Simulation summary

With r2SCAN, we obtain for B on Si's site next to Ge on Si's site in β-Si3N4 [P63/m] (charge -1) (remark: such values missed their lab check) a N 1s E_B(defective) − E_B(pristine) in the initial-state picture for an atom 0.9 Å from the defect centre of -0.67 eV, a N 1s E_B(defective) − E_B(pristine) in the initial-state picture for an atom 1.9 Å from the defect centre of -0.80 eV, an initial-state N 1s core-level binding-energy shift relative to the perfect crystal, averaged over 2 atoms 2.5 Å from the defect center of -0.42 eV, a Si 2p E_B(defective) − E_B(pristine) in the initial-state picture for an atom 2.6 Å from the defect centre of -0.67 eV, an initial-state N 1s core-level binding-energy shift relative to the perfect crystal, averaged over 2 atoms 2.7 Å from the defect center of -0.92 eV and a N 1s E_B(defective) − E_B(pristine) in the initial-state picture for an atom 3.1 Å from the defect centre of -0.38 eV.